Calculated properties

Compound & Symmetry & Method & Average QTAIM atomic volume of La [Å^3] & Average QTAIM atomic volume of Y [Å^3] & Average QTAIM atomic volume of Te [Å^3] \\
\hline
La2 Te3 Y1 & Immm & r²SCAN+rVV10 & 24.6 & 17.7 & 41.9 \\